Computed values

r2SCAN+rVV10, from the Fermi surface gives 1T-TiTe2 (P-3m1) a mean plasma frequency of 2.73 eV. DFT-r2SCAN predicts that Zr3FeN (Cmcm) has a net magnetic moment μ of 0.00 μB per atom.